With DFT-HSE06, we obtain for Cr on Hf's site in monoclinic HfO2 in P21/c (net spin 3 μB at charge -1 and 4 μB at charge -2) (remark: such values missed their lab check) an E(q = -1, R_eq of q = -2) − E(q = -1, R_eq of q = -1) of 2.12 eV and an E(q = -2, R_eq of q = -1) − E(q = -2, R_eq of q = -2) of 1.34 eV.